CBr4 [Cmc21] was studied in HSE06+D3, where its calculated band gap equals 4.4 eV.
Within evGW0@r²SCAN, C12H14N4O6Hg [P-1] (on the lattice of C12H14N4O6Zn) is found to have a calculated band gap of 5.0 eV.
Sn2SSe3 [Pmn2_1] was studied in r²SCAN, where its calculated band gap equals 0.9 eV.
La2CuO4 [Cmce] (-1% biaxial strain in the (001) plane) was studied in PBEsol, where its calculated band gap equals 0.0 eV.
Within HSE03, MgTi2B6 [P6/mmm] is found to have a calculated band gap of 0.0 eV.
C4H7I2NS2 [Cc] (pressurized to 10 GPa) was studied in mBJ, where its calculated band gap equals 2.6 eV.
Within HSE06+D3, Au2N4TeSe [P1] is found to have a calculated band gap of 1.6 eV.
Within rev-vdW-DF2, TaW2S4Se2 [P3m1] (+1.5% equibiaxial strain in (0001)) is found to have a calculated band gap of 0.0 eV.